First-principles data

Hf₂PtP₂ [P6₃/mmc] was studied in r2SCAN, where its formation energy per atom equals -1.19 eV atom⁻¹. Within r2SCAN+rVV10, BaAg₂SiTe₂Se₂ [C2] is found to have a V/N of 28.5 A^3/atom. Ni₄AuGa [C2/m] was studied in r2SCAN, where its shortest Ni–Ni distance equals 2.48 Å, its shortest Ni–Ga distance equals 2.51 Å and its shortest Ni–Au distance equals 2.58 Å. Within r2SCAN, Cu₃S₂Cl₂ [P2/m] is found to have a mean Bader basin volume V_Bader of Cu of 12.8 Å^3, a mean Bader basin volume V_Bader of S of 19.9 Å^3 and a mean Bader basin volume V_Bader of Cl of 24.4 Å^3.